DFT results

PBEsol run on isolated Ru adatom on Mo(110) whose top layer contains Si at a fraction of 1/4 (remark: the same calculation in r2SCAN+rVV10 missed its lab check on metal adatoms; the added element's arrangement is assumed) finished: adsorption energy from the free atom (negative if bound) = -6.936 eV
PBEsol run on a single Mo adatom on Ta(110) (remark: the same calculation in r2SCAN+rVV10 missed its lab check on metal adatoms) finished: adsorption energy from the free atom (negative if bound) = -5.882 eV
RPBE run on a single Ru adatom on Cu(111) with Ga in a quarter of its top layer (remark: the same calculation in r2SCAN+rVV10 missed its lab check on metal adatoms; the added element's arrangement is assumed) finished: adsorption energy from the free atom (negative if bound) = -2.981 eV
r2SCAN+rVV10 run on single Mo adatom on fcc Co(111) (remark: this method missed its lab check on metal adatoms) finished: adsorption energy from the free atom (negative if bound) = -3.590 eV
r2SCAN+rVV10 run on single Mo adatom on a coherently strained Ir bilayer on a substrate of Ru(0001) (remark: this method missed its lab check on metal adatoms; the program warned about an electronic state; the added element's arrangement is assumed) finished: adsorption energy from the free atom (negative if bound) = -5.348 eV
PBEsol run on single Ru adatom on the Ir(111) surface (remark: the same calculation in r2SCAN+rVV10 missed its lab check on metal adatoms; functionals disagree on its spin) finished: adsorption energy from the free atom (negative if bound) = -5.672 eV
r2SCAN+rVV10 run on single adatom of Ru on the W(110) substrate capped with one pseudomorphic Nb layer (remark: this method missed its lab check on metal adatoms; the added element's arrangement is assumed) finished: adsorption energy from the free atom (negative if bound) = -6.258 eV
PBEsol run on single Zr adatom on clean Si(100)-p(2×2) with buckled dimers (remark: the same calculation in r2SCAN+rVV10 missed its lab check on metal adatoms) finished: adsorption energy from the free atom (negative if bound) = -6.913 eV
RPBE run on a single Ir adatom on Rh(110) (remark: the same calculation in r2SCAN+rVV10 missed its lab check on metal adatoms; functionals disagree on its spin) finished: adsorption energy from the free atom (negative if bound) = -5.522 eV
rev-vdW-DF2 run on a single Si adatom on graphene (remark: not checked against measurements) finished: adsorption energy from the free atom (negative if bound) = -0.674 eV
r2SCAN+rVV10 run on a single Ir adatom on bare AlN(10-10) (remark: this method missed its lab check on metal adatoms) finished: adsorption energy from the free atom (negative if bound) = -3.841 eV